Simulation summary

1. interstitial H near the interface of nitrided SiO2 on 4H-SiC(11-20), 1.5 Å into the 4H-SiC from interface 2, bonded to 1 N at charge +1, bonded to 2 Si at charge -1: hybrid DFT (HSE06) (remark: one site in one model; a metastable level; this method missed its lab check) transition level above valence band of 4H-SiC (+1/0) 2.09 eV, transition level below conduction band of 4H-SiC (+1/0) 1.04 eV, transition level above valence band of amorphous SiO2 (+1/0) 4.69 eV, transition level below conduction band of amorphous SiO2 (+1/0) 2.78 eV